We ran r²SCAN on the bcc Mo(001) / 3.4 O atoms per nm² / bcc Mo(001) junction (listed from the bottom up, close-packed rows parallel) (remark: an idealized interface) and found that its electrons lost per unit area by the O (Bader analysis, negative if gained) is -4.0 e/nm².